DFT results

Task: estimate the MACE-MPA-0 (machine-learned potential) result for CuAl2-type iron digermanide (at 9 GPa).
Answer: volume 13.6 Å3/atom

Task: estimate the r²SCAN+D3(BJ) result for TaWSe3S (space group Pm) (+1.5% biaxial strain in the (001) plane).
Answer: volume 21.0 Å3/atom